Calculated properties

| Formula | Space group | Method | Result |
|---|---|---|---|
| Sc5CuGa4 | P4/mmm | r2SCAN | shear modulus 39.8 GPa; Young's modulus E 103 GPa; Poisson's ratio (μ) 0.30; crystal density 5.14 g/cc; bulk modulus under hydrostatic loading 86.1 GPa; universal elastic anisotropy index 3.8 |
| KSbO3-type Bi3Ru3O11 | - | r2SCAN | relative change in magnetic moment per unit volumetric strain, (dM/M)/(dV/V) 5.82; bulk modulus under hydrostatic loading 154 GPa |
| Na3Ce2ScSe6 | C2/m | r2SCAN+rVV10 shifted to the HSE06 gap | direct optical absorption onset E_onset at 1 μm⁻¹ 3.03 eV; calculated excess of the optical onset over the energy gap 0.33 eV; direct optical absorption onset E_onset at 10 μm⁻¹ 5.01 eV; optical absorption coefficient for vertical transitions at a wavelength of 589 nm 0.00 per μm; η_max of an ideal 0.5 μm thick solar cell (direct transitions only) 3.2 % |
| TiWB4 | Immm | r2SCAN | imaginary part of the interband dielectric function at 3 eV 7.8; imaginary part of the interband dielectric function at 5 eV 8.9 |
| Ag2Au8In | C2/m | r2SCAN | average interband contribution to Im(ε) in the 800–2500 nm range 41 |
| CaNiCuSi2 | I-4m2 | r2SCAN | mean Ca Bader volume 12.6 Å^3; mean Ni Bader volume 15.0 Å^3; mean Cu Bader volume 14.5 Å^3; mean Si Bader volume 17.8 Å^3 |
| AuSb2Te | R-3m | r2SCAN+rVV10 | gold 5d occupation number per atom 9.6; occupied Au 5d band center relative to the Fermi level -5.20 eV; antimony 5s occupation number per atom 1.9; occupied Sb 5s band center relative to the Fermi level -9.19 eV; antimony 5p occupation number per atom 3.2; occupied Sb 5p band center relative to the Fermi level -3.49 eV |
| YAgZn | C2/m | r2SCAN | CIELAB lightness L* 80; a* 4; yellowness (b*) 9; C* (CIELAB color) 10 |